Computed values

crystal & space group & case & functional & remark & top optical phonon [cm-1] \\
\hline
orthorhombic Ba1 O6 Sn1 Zr2 & Pmm2, #25 & - & DFT (PBEsol) & without LO-TO splitting & 697 \\
GeSb2Se2Te2 & - & sheet, +1.5% uniaxial strain along a shortest lattice vector & rVV10 & without LO-TO splitting & 181 \\